margarite-2M1 (CaAl4Si2O10(OH)2): calculated and measured properties

Formation energy: lab: -1489.8 kcal/mol, or -3.0764 eV/atom (formation enthalpy, margarite); -6217.5 kJ/mol, or -3.0686 eV/atom (formation enthalpy, margarite, 298.15 K); -6236.6 kJ/mol, or -3.078 eV/atom (formation enthalpy, margarite, 298 K) | calculated: DFT-r2SCAN -2.961 eV/atom
Density: lab: 3 g/cm³ (margarite); 3.03 g/cm³ (margarite); 3.04 g/cm³ (margarite, mineral specific gravity) | calculated: DFT-r2SCAN 3.08 g/cm³